Calculated properties

WC predicts that a substitutional Ge impurity at the Ga site (next to 4 P) in Al4AsGa3P6 (#160) (sublattice concentration 1/9) (remark: doubtful) has a cell spin magnetic moment of 0.001 Bohr magnetons and a maximum site-projected spin moment of 0.000 Bohr magnetons.

r2SCAN+D3(BJ) gives a substitutional Ru impurity at the Zn site in orthorhombic N2SiZn (#33) (doped with 25% ruthenium) a cell spin magnetic moment of 2 Bohr magnetons and a maximum site-projected spin moment of 1.278 Bohr magnetons.

HSEsol predicts that a neutral Se vacancy in AgMnSe2 (P-3m1) (36-atom cell) has a cell spin magnetic moment of 37.75 Bohr magnetons and a maximum site-projected spin moment of 4.450 Bohr magnetons.

r2SCAN+SOC gives a neutral Nb-on-Bi antisite in Ba2BiNbO6 (I4/m) (40-atom cell) a cell spin magnetic moment of 1.961 Bohr magnetons, a maximum site-projected spin moment of 0.994 Bohr magnetons and a magnitude of the largest atomic orbital magnetic moment of 0.162 Bohr magnetons.

GGA-PBEsol gives a substitutional Ga impurity at the Zn site in Cd2Mg3S6Zn (#156) (sublattice concentration 1/4) (remark: doubtful: the moment doesn't fit the electron count, so bands are partly filled on this k-mesh) a cell spin magnetic moment of 0.775 Bohr magnetons and a maximum site-projected spin moment of 0.162 Bohr magnetons.

r2SCAN+rVV10 predicts that a neutral H vacancy in BaHAt (P4/nmm) (24-atom cell) has a cell spin magnetic moment of 1 Bohr magnetons and a maximum site-projected spin moment of 0.027 Bohr magnetons.

r²SCAN gives Fe2Se27Zn25 (#160) (well-separated dopants) a cell spin magnetic moment of 8 Bohr magnetons and a maximum site-projected spin moment of 3.445 Bohr magnetons.

r²SCAN predicts that a neutral vacant Cr site in AuCrPt6 (#123) (32-atom simulation cell) (remark: doubtful) has a cell spin magnetic moment of 8.363 Bohr magnetons.

rVV10 gives a substitutional Te impurity at the I site (site 2 of 3) in ClI5Zr2 (#38) (doped with 20% tellurium) (remark: doubtful) a cell spin magnetic moment of 0.500 Bohr magnetons and a maximum site-projected spin moment of 0.133 Bohr magnetons.

GGA-PBEsol gives a substitutional Al impurity at the Ni site in Ba3NiO4 (#167) (sublattice concentration 1/4) a cell spin magnetic moment of 5 Bohr magnetons and a maximum site-projected spin moment of 1.141 Bohr magnetons.

r2SCAN+D3(BJ)-ATM predicts that a neutral Cd vacancy (site 5 of 5) in MgCd5Se2Te4 (P3m1) (36-atom cell) (remark: doubtful: the moment doesn't fit the electron count, so bands are partly filled on this k-mesh) has a cell spin magnetic moment of 1.175 Bohr magnetons and a maximum site-projected spin moment of 0.205 Bohr magnetons.

MS-PBEl predicts that a neutral vacant Hf site in HfMg2O6Sn (#146) (40-atom simulation cell) has a cell spin magnetic moment of 4 Bohr magnetons and a maximum site-projected spin moment of 0.634 Bohr magnetons.

r²SCAN predicts that Sn substituting for Y (site 1 of 2) in cubic Y2O3 (Ia-3) (1 in 16) has a cell spin magnetic moment of 1 Bohr magnetons and a maximum site-projected spin moment of 0.238 Bohr magnetons.

GGA-PBEsol gives Sn substituting for In (site 2 of 3) in BiIn3Se6 (P21/m) (1 in 12) (remark: doubtful) a cell spin magnetic moment of 0.272 Bohr magnetons and a maximum site-projected spin moment of 0.046 Bohr magnetons.

optB86b-vdW+U predicts that a substitutional N impurity at the O site (site 4 of 7) in Mg4O7Zn3 (#44) (doped with 14.3% nitrogen) (remark: doubtful) has a cell spin magnetic moment of 0.440 Bohr magnetons and a maximum site-projected spin moment of 0.161 Bohr magnetons.

DFT-LDA gives a substitutional Zn impurity at the Ga site (site 3 of 7) in Ga7P5Sb2 (#8) (sublattice concentration 1/21) (remark: doubtful) a cell spin magnetic moment of 0.000 Bohr magnetons and a maximum site-projected spin moment of 0.000 Bohr magnetons.

r2SCAN+rVV10 predicts that a neutral In vacancy in Sc2In2GaN5 (R-3m) (30-atom cell) (remark: doubtful: the moment doesn't fit the electron count, so bands are partly filled on this k-mesh) has a cell spin magnetic moment of 2.52 Bohr magnetons and a maximum site-projected spin moment of 0.500 Bohr magnetons.

r²SCAN gives a neutral P vacancy (site 6 of 6) in In3GaAl2P6 (Cm) (36-atom cell) a cell spin magnetic moment of 1 Bohr magnetons and a maximum site-projected spin moment of 0.089 Bohr magnetons.

r²SCAN predicts that a neutral vacant O site (site 4 of 6) in NbO10Ta2V (#38) (28-atom simulation cell) has a cell spin magnetic moment of 2 Bohr magnetons and a maximum site-projected spin moment of 0.751 Bohr magnetons.

DFT-LDA gives a substitutional Cl impurity at the O site in BCa3O3Sb (#194) (sublattice concentration 1/18) (remark: doubtful) a cell spin magnetic moment of 0.000 Bohr magnetons and a maximum site-projected spin moment of 0.000 Bohr magnetons.

PBEsol+SOC gives a neutral O vacancy (4-fold site) in Cs2U2O7 (C2/m) (33-atom cell) (remark: doubtful: the moment doesn't fit the electron count, so bands are partly filled on this k-mesh) a cell spin magnetic moment of 1.1 Bohr magnetons, a maximum site-projected spin moment of 0.738 Bohr magnetons and a magnitude of the largest atomic orbital magnetic moment of 0.981 Bohr magnetons.

r²SCAN gives a substitutional Pb impurity at the Mo site in La2MoO6 (#142) (sublattice concentration 1/4) a cell spin magnetic moment of 2 Bohr magnetons and a maximum site-projected spin moment of 0.177 Bohr magnetons.

r²SCAN gives a substitutional Sn impurity at the Bi site in BiCsNaTl (#160) (sublattice concentration 1/8) a cell spin magnetic moment of 0.990 Bohr magnetons and a maximum site-projected spin moment of 0.244 Bohr magnetons.

r²SCAN gives a substitutional La impurity at the Ce site in delafossite CeKS2 (sublattice concentration 1/7) a cell spin magnetic moment of 6 Bohr magnetons and a maximum site-projected spin moment of 0.980 Bohr magnetons.